DFT results

Formula	Space group	System	Theory	Remark	Energy relative to the P63mc phase [meV atom⁻¹]
ScAgNiGa intermetallic	P6̄m2	-	HSE06 hybrid DFT	doubtful: it includes the strain energy of another functional's geometry	9.61
InSeBr	P21/m	-	DFT-LDA	doubtful: it includes the strain energy of another functional's geometry	6.78
wurtzite ZnS	P63mc	started as wurtzite	PBEsol+D3(BJ)	-	2.13
HfCuSn intermetallic	P6₃/mmc	-	DFT (PBEsol)	-	9.40
InGeP	P3m1	-	r2SCAN+D3(BJ)	doubtful: it includes the strain energy of another functional's geometry	-42.87
SiC	P3m1	-	r2SCAN-L	-	1.04
Te₂Se	P6₃mc	relaxed from Cmc2_1	r2SCAN+D3(BJ)	-	0.00